Crystal	Case	Theory	Remark	Molecular adsorption energy (negative if bound) [eV]
Ru (0001), bare	Si(NCO)4 adsorbed on a full inhibitor layer of (dimethylamino)trimethylsilane (bound by SiMe3(NMe2) → SiC5H14N* + ½ H2; 1.9 per nm²), 1.57 nm² supercell	rev-vdW-DF2//r²SCAN+rVV10	not checked against measurements	-0.45
bare TiN(100)	Mo(CO)6 adsorbed on a full inhibitor layer of benzaldehyde (bound by benzaldehyde → benzaldehyde*; 2.2 per nm²), less one molecule per cell,, 1.78 nm² cell	optB88-vdW//r²SCAN+rVV10	not checked against measurements; its electronic state is in doubt	-1.07
amorphous HfO₂ surface bearing 6.7 OH groups per nm²	Hf(NO3)4 adsorbed on a full inhibitor layer of aniline (bound by aniline + OH* → C6H6N* + H2O; 4.2 per nm²), 1.19 nm² supercell	rev-vdW-DF2//r²SCAN+rVV10	not checked against measurements; one patch of a glass that a learned potential made	-0.44
W (110), bare	HfCl4 adsorbed on a full inhibitor layer of (dimethylamino)dimethyl(3,3,3-trifluoropropyl)silane (bound by SiMe2(C2H4CF3)(NMe2) → SiC6H13NF3* + CH3*; 1.3 per nm²), 1.48 nm² supercell	optB88-vdW//r²SCAN+rVV10	not checked against measurements; the inhibitors move aside, over an unknown barrier	-1.62